Simulation summary

Task: estimate the r²SCAN result for Ti2RhPtAl2 (No. 187).
Answer: real part of the relative permittivity at 633 nm -5.5 and imaginary part of the dielectric constant at a wavelength of 633 nm 21

Task: estimate the r²SCAN result for Mg2Cu2Si (C2/c).
Answer: real part of the relative permittivity at 633 nm -4.8 and imaginary part of the dielectric constant at a wavelength of 633 nm 24

Task: estimate the r²SCAN result for BaPd4SbAs2 (No. 123).
Answer: real part of the relative permittivity at 633 nm -7.4 and imaginary part of the dielectric constant at a wavelength of 633 nm 11

Q: What does r²SCAN give for YPdCu (No. 187)?
A: The real part of the relative permittivity at 633 nm is 0.62 and the imaginary part of the dielectric constant at a wavelength of 633 nm is 11.

Task: estimate the r²SCAN result for SrPt2ZnSi2 (No. 164).
Answer: real part of the relative permittivity at 633 nm -3.2 and imaginary part of the dielectric constant at a wavelength of 633 nm 10

Q: What does r²SCAN give for LaHfPd2 (No. 166)?
A: The real part of the relative permittivity at 633 nm is -4.4 and the imaginary part of the dielectric constant at a wavelength of 633 nm is 18.

Task: estimate the r²SCAN result for Sr2Pd2Ga (No. 15).
Answer: real part of the relative permittivity at 633 nm -6.9 and imaginary part of the dielectric constant at a wavelength of 633 nm 14

Q: What does r²SCAN give for Ta11Nb (No. 65)?
A: The real part of the relative permittivity at 633 nm is -4.4 and the imaginary part of the dielectric constant at a wavelength of 633 nm is 6.5.

Task: estimate the r²SCAN result for Hf2Zr3 (No. 15).
Answer: real part of the relative permittivity at 633 nm -1.8 and imaginary part of the dielectric constant at a wavelength of 633 nm 30

Task: estimate the r²SCAN result for Mg2Ni12P7 (No. 174).
Answer: real part of the relative permittivity at 633 nm -2.4 and imaginary part of the dielectric constant at a wavelength of 633 nm 16

Task: estimate the r²SCAN result for Sr2Mg2Al15 (No. 166).
Answer: real part of the relative permittivity at 633 nm -28 and imaginary part of the dielectric constant at a wavelength of 633 nm 30

Task: estimate the r²SCAN result for Au6Ge2Bi (No. 12).
Answer: real part of the relative permittivity at 633 nm -23 and imaginary part of the dielectric constant at a wavelength of 633 nm 23

Task: estimate the r²SCAN result for Ti2Ir2Sn (No. 127).
Answer: real part of the relative permittivity at 633 nm 13 and imaginary part of the dielectric constant at a wavelength of 633 nm 27

Q: What does r²SCAN give for LaAl2Ge2 (P-3m1)?
A: The real part of the relative permittivity at 633 nm is 12 and the imaginary part of the dielectric constant at a wavelength of 633 nm is 14.

Task: estimate the r²SCAN result for HfNbSnB (No. 164).
Answer: real part of the relative permittivity at 633 nm 5.8 and imaginary part of the dielectric constant at a wavelength of 633 nm 19

Q: What does r²SCAN give for Nb2Mo3 (No. 123)?
A: The real part of the relative permittivity at 633 nm is -3.8 and the imaginary part of the dielectric constant at a wavelength of 633 nm is 24.